{"formula": "LiTi2V2O6", "sg": "C2/m", "case": "element: Li", "xc": "r2SCAN meta-GGA", "mean binding energy of Li in the voids [eV per atom]": 1.01, "mean voltage on filling with Li [V]": 1.01, "swelling on filling with Li [%]": 2.9, "energy above rivals once filled with Li [meV per atom]": 26, "largest strain on filling it with Li [%]": 1.1}
{"formula": "nickel trifluoride", "sg": "R3̄, rhombohedral", "case": "element: Li", "xc": "r2SCAN+U", "mean binding energy of Li in the voids [eV per atom]": 5.85, "mean voltage on filling with Li [V]": 5.85, "swelling on filling with Li [%]": 17.2, "Li atoms taken up per formula unit": 1, "energy above rivals once filled with Li [meV per atom]": 9}